At the DFT-PBEsol level, In₅GaN₄Sb₂ (space group No. 25) shows a formation energy of -0.01 eV per atom.

According to r2SCAN+rVV10, nickel selenide (Ni₂Se) (space group No. 63) (uniaxially strained by +2% along [001]) has a lattice constant a of 3.519 Å, a lattice constant b of 14.33 Å, a lattice constant c of 3.653 Å, a density of 7.082 g/cm³, a mean distance to the nearest neighbour of 2.287 Å and a shortest distance from Ni to its first shell of neighbours of 2.274 Å.

At the PET-OMat-S (machine-learned potential) level, the Co-Ni-Ag-Al compound Co₆Ni₂AgAl₆ (space group No. 69) shows a lowest optical phonon at the zone centre (negative if imaginary) of 98.39 cm⁻¹.

At the DFT-HSE06 level, Ca3MgC4N8 (space group R-3m) shows an electron effective mass of 0.59 electron masses.